Calculated properties

[GGA-PBEsol] monoclinic HfTiRu2O8 (P2/m), +2.4% uniaxial strain along [100]: volume = 11.0 A^3/atom
[GGA-PBEsol] TiNbAl6 (C2/m), -3.6% biaxial strain in the (100) plane, other dimensions held: electronic DOS in a window of about ±0.2 eV centered on the Fermi energy = 0.285 states/eV per atom, strain-induced change in total energy = 46.10 meV/atom, average in-plane normal stress (+ tensile, − compressive) = -14.07 GPa
[HSE] WSeTe, two-dimensional structure: calculated bandgap energy = 1.75 eV
[PBEsol0] monoclinic Sc2InAlN4 (Cm), at 5 GPa: calculated Eg (direct) = 3.352 eV
[WC] orthorhombic ZrNbN2 (Imma): electronic DOS in a window of about ±0.4 eV centered on the Fermi energy = 0.396 states/eV per atom
[LDA] tetragonal Sr2ZrRuO6 (P4/mbm), +1% uniaxial strain along [110]: cell length a = 5.545 Å, cell parameter along the c axis = 8.077 Å, crystal density = 6.200 g cm⁻³, avg. NN distance rNN = 2.101 Å, minimum distance from Zr to its nearest neighbors = 2.035 Å, largest Zr–ligand distance in the first coordination shell = 2.061 Å
[GGA-PBE] hexagonal Ni2Ge (dinickel germanide) (P63/mmc), at 15 GPa: ΔV/V0 = -6.868 %
[LDA] trigonal Cd2PI (P3m1), +2% uniaxial strain along [11-20]: volume = 30.4 A^3/atom
[AM05] trigonal ordered Ge0.75Si0.25 (P3m1): minimum optical phonon frequency ω_min at the Γ point (imaginary modes negative) = 44.63 cm-1
[GW (G₀W₀@PBE)] zinc-blende indium(III) phosphide: calculated bandgap energy = 1.18 eV; vs experiment: band gap = 1.42 eV
[GGA-PBEsol] rhombohedral VCo3GeSi3 (R3): crystal density = 6.884 g cm⁻³, avg. NN distance rNN = 2.301 Å, cell length a = 6.342 Å, cell parameter along the c axis = 7.991 Å, average of the 13 shortest interatomic distances from the V site = 2.596 Å
[GGA-PBEsol] normal spinel cobalt gallate: calculated bandgap energy = 0.45 eV; vs experiment: optical gap = 3.55 eV (spinel, single crystal, pseudo-direct, optical absorption)
[LDA] cubic Mo3Ag (Pm-3m): volume = 15.0 A^3/atom
[rigid-ion Morse (force field)] tetragonal ordered Zr0.75Ti0.25O2 (I-42m), +0.75% biaxial strain in the (001) plane: volume = 11.3 A^3/atom
[r²SCAN] Cd3ZnSeTe3 (R3m), at 0.5 GPa: directional harmonic mean hole mass ⟨1/mh*⟩⁻¹ = 0.241 m0
[r²SCAN] tetragonal Pb2TiSnO6 (P4/mmm) (remark: doubtful): CBM effective mass = 0.77 m0